DFT results

| compound | symmetry | system | functional | workfunction [eV] |
|---|---|---|---|---|
| BaRuZnP(100) surface | #129 | film 4.0 angstroms in thickness | HSE06 | 3.1 |